r2SCAN + spin-orbit coupling gives holes in AuK5P2 (#194) (remark: The undoped crystal's own electrons and holes change the coefficient by 10 μV/K or more up to 10¹⁸ per cm³ at 600 K and up to 10¹⁹ at 900 K, and the second set's often at heavier doping and lower temperature too. Those values, of which some even have their sign reversed, hang on the gap, and on giving electrons and holes the same relaxation time. r2SCAN usually makes a gap too narrow. HSE06 gives these bands a gap of 1.23 eV) a highest power factor normalised by the relaxation time at 300 K of 17 ×10¹⁰ W/(m K² s), a highest power factor normalised by the relaxation time at 600 K of 16 ×10¹⁰ W/(m K² s) and a highest power factor normalised by the relaxation time at 900 K of 16 ×10¹⁰ W/(m K² s).
r2SCAN+rVV10 predicts that Bi2Th (#129) has a lowest plasmon excitation energy of 13.10 eV and a width of the photon-energy range with hyperbolic dispersion of 0.00 eV.
r2SCAN+rVV10 predicts that GeB2F8 (#5) has a Ge RMS displacement per axis at 298 K of 0.134 Å, a B RMS displacement per axis at 298 K of 0.118 Å and a F RMS displacement per axis at 298 K of 0.145 Å.
r2SCAN with HSE06 band edges predicts that a native O interstitial in Hf2MgO5 (#63) has a (2+/1+) charge transition level above the VBM of 0.45 eV.
r2SCAN predicts that Mn5VO8 (C2/m) has a molecular-field ordering temperature of 173 K and a paramagnetic Curie–Weiss temperature of -299 K.
r2SCAN predicts that Sn4Pt2Y3 (#12) has a principal EFG component Vzz at the Pt site of 22.5 ×10²¹ V/m² and a quadrupole asymmetry parameter for platinum of 0.58.
r2SCAN gives the Mössbauer signal from 197Au nuclei in ZnAuPd6 (#12) a quadrupole splitting ΔEQ of Au of -0.17 mm/s, a principal EFG component Vzz at the Au site of -1.54 ×10²¹ V/m² and a quadrupole asymmetry parameter for gold of 0.61.
r2SCAN gives GaFePt2 (#123) a principal EFG component Vzz at the Pt site of -17.1 ×10²¹ V/m² and a quadrupole asymmetry parameter for platinum of 0.99.
r2SCAN + spin-orbit coupling predicts that holes in Na2S·5H2O (#63) (remark: The holes are so heavy that they may hop rather than move in bands, which the calculation assumes) has a highest power factor normalised by the relaxation time at 600 K of 17 ×10¹⁰ W/(m K² s) and a highest power factor normalised by the relaxation time at 900 K of 15 ×10¹⁰ W/(m K² s).
r2SCAN+rVV10 and r2SCAN predicts that Sr6TeSe5 (#12) has an effective mass of the hole polaron of 1.2 m0.
r2SCAN+rVV10 predicts that monoclinic TaSb2 (001) on a rhombohedral B (10-11) substrate has an interface dipole Δ of -1.24 eV.
HSE06 predicts that Tl2PbNp3O12 (R-3m) has a calculated VBM–CBM gap of 2.10 eV.
r2SCAN predicts that IrY3Ge3 (#12) has a principal EFG component Vzz at the Ir site of 22.0 ×10²¹ V/m², a quadrupole asymmetry parameter for iridium of 0.36, an abs(CQ) for Ir of 434 MHz and a highest pure quadrupole resonance frequency of iridium of 222 MHz.
r2SCAN+rVV10 gives tetragonal NbP (001) on a wurtzite-stannite Cu2MgSiSe4 (110) substrate a smallest cross-interface atomic separation of 2.44 Å and an interface dipole Δ of -0.15 eV.
r2SCAN + spin-orbit coupling gives MnMg3O4 (#139) a mL(Mn) with spins along the c direction of 0.003 μ_B and an orbital moment μL of Mn with magnetisation parallel to [110] of 0.003 μ_B.
r2SCAN + spin-orbit coupling predicts that n-type carriers in MgTe2O5 (#60) has a highest power factor normalised by the relaxation time at 900 K of 26 ×10¹⁰ W/(m K² s).
r2SCAN + spin-orbit coupling gives Zn2CoCr (#99) a mL(Cr) with spins along the c direction of -0.008 μ_B and an orbital moment μL of Cr with magnetisation parallel to [1 −1 0] of -0.010 μ_B.
r2SCAN predicts that CoMoTaTi (#216) has a magnon bandwidth of 296 meV and a speed of the fastest magnons of 68 km s⁻¹.
r2SCAN+rVV10 with HSE06 band edges gives monolayer BiOI supported on TiN (100) (remark: this method failed a lab check: a barrier's change between two contacts, against spectra) a φBn of -0.886 eV.
r2SCAN with HSE06 band edges predicts that Ba-site La in BaNO3Cl (#62) has a classical barrier for nonradiative hole capture in charge state 0 of 0.41 eV.
r2SCAN + spin-orbit coupling gives SnMnCa (#129) a mL(Mn) with spins along the c direction of 0.026 μ_B and a manganese orbital moment m_orb for S ∥ a of 0.020 μ_B.
r2SCAN shifted to the HSE06 gap predicts that Pd2BaF8 (#12) has a reciprocal dispersive power of 7.5.
r2SCAN predicts that SrIr2SiAs (I4mm) has a principal EFG component Vzz at the Ir site of 5.92 ×10²¹ V/m² and a quadrupole asymmetry parameter for iridium of 0.17.
r2SCAN gives the Mössbauer signal from 189Os nuclei in OsPaCrO6 (#163) an osmium nuclear quadrupole coupling e²Qq of 20.48 mm/s, a principal EFG component Vzz at the Os site of 28.8 ×10²¹ V/m² and a quadrupole asymmetry parameter for osmium of 0.67.
DD-RSH-CAM gives Ge-site Cr in HgAg2GeS4 (#121) a (0/1−) charge transition level above the VBM of 0.72 eV and a (0/1−) charge transition level below the CBM of 0.85 eV.
r2SCAN with HSE06 band edges predicts that a native Nb interstitial in NbDyO4 (#88) (in the growth environment that most promotes this defect) has a defect formation energy at the valence band maximum (q = +5) of -13.64 eV, a defect formation energy at the valence band maximum (q = +4) of -10.54 eV, a defect formation energy at the valence band maximum (q = +3) of -7.66 eV, a defect formation energy at the valence band maximum (q = +2) of -4.37 eV, a defect formation energy at the valence band maximum (q = +1) of -0.92 eV and a defect formation energy at the valence band maximum (q = 0) of 3.44 eV.
r2SCAN + spin-orbit coupling predicts that Co2FeMn (#123) has a magnetic anisotropy energy density of -0.10 MJ/m³ and an anisotropy energy E_ani of -0.0074 meV per magnetic atom.
r2SCAN gives AuAgLa4 (#124) a principal EFG component Vzz at the Au site of 6.77 ×10²¹ V/m², a quadrupole asymmetry parameter for gold of 0.00, an abs(CQ) for Au of 89.5 MHz and a highest pure quadrupole resonance frequency of gold of 44.8 MHz.
r2SCAN+rVV10 gives SrCaIrSi (R3m) a principal EFG component Vzz at the Ir site of 18.4 ×10²¹ V/m², a quadrupole asymmetry parameter for iridium of 0.00, an abs(CQ) for Ir of 363 MHz and a highest pure quadrupole resonance frequency of iridium of 181 MHz.
r2SCAN predicts that ScZr3Ti2 (P-62m) (remark: The state that began with all its spins parallel has lost its moments, and lies 25 meV per spin above this order in r2SCAN, which is far less than parallel spins do in the model. So its spins don't follow the model, and none of these values can be relied on) has a paramagnetic Curie–Weiss temperature of -185 K.
r2SCAN+rVV10 gives monolayer antimonene on Sn(100) a ΔE_vac on adding the sheet of 0.005 eV.
HSE06 + spin-orbit coupling predicts that Ba2SrTe3 (P-3m1) has an intrinsic a-axis thermopower at 900 K of -325 μV/K and an intrinsic Seebeck coefficient along the c axis at 900 K of -320 μV/K.